When PbB2SeS3 (space group C2, monoclinic) is calculated with TASK, the direction-averaged hole mass m_h (harmonic mean) is 0.527 m0.